r2SCAN predicts that Cu substituting for Si at the coincidence interface of tetragonal MoSi2(110) with N-terminated TiN(111) (one solute atom per 0.71 nm², matched at 4:9 surface cells, rotated by 0.1°, TiN strained by 0.9% and 0.6%) (remark: not checked against measurements; an idealized interface, with no sites tried inside the TiN; the fracture surfaces are metastable) has an energy change on moving a substitutional solute atom from bulk MoSi2 to the TiN fracture surface of -0.69 eV.
r2SCAN predicts that tetragonal MoSi2(110)/bcc Ta(110) coincidence interface with Cu substituting for Si (1.06 nm² of interface per solute atom, supercell with 3:7 surface cells, rotation angle 24.7°, in-plane strains in Ta of 1.4% and -3.1%) (remark: not checked against measurements; an idealized interface, with no sites tried inside the Ta; the conductor would break within itself first) has a ΔE_seg (substitutional in bulk MoSi2 → Ta fracture surface, negative means binding) of -0.25 eV.
r2SCAN gives B substituting for Si at the coincidence interface of tetragonal MoSi2(110) with N-terminated wurtzite AlN(000-1) (one solute atom per 0.71 nm², matched at 4:9 surface cells, rotated by 0.1°, AlN strained by -2.8% and -3.1%) (remark: not checked against measurements; an idealized interface, with no sites tried inside the AlN; the fracture surfaces are metastable; the conductor would break within itself first) an E_seg^FS, substitutional solute from bulk MoSi2 to the MoSi2 fracture surface (negative = bound) of -1.48 eV.